{"compound": "MgO", "system": "complex formed by a missing Mg atom and a substitutional Li impurity at the Mg site, charge 0, spin 1/2, about C2v symmetry, nucleus: Mg with 6 O at 2.02 to 2.32 Å, 2.32 Å from the atom with the most spin, mean of 4 alike", "method": "HSE06", "²⁵Mg NQCC [MHz]": 8.93, "asymmetry parameter of the electric-field-gradient (EFG) tensor": 0.25, "spin density integrated over the atom's Voronoi cell [electrons]": -0.001}